Computed values

r2SCAN+rVV10 predicts that FeC$_{4}$PH$_{12}$Br$_{4}$ (F-43m, No. 216) has a bulk modulus B of 9 GPa.

r2SCAN+U gives CoFeCrO4 (Imma) a bulk modulus B of 200 GPa.

DFT-r2SCAN predicts that IrRhTi$_{2}$ (P4/mmm, No. 123) has a bulk modulus B of 226 GPa.

DFT-r2SCAN predicts that Au$_{2}$RhLa$_{5}$ (Pbam, No. 55) has a bulk modulus B of 48 GPa.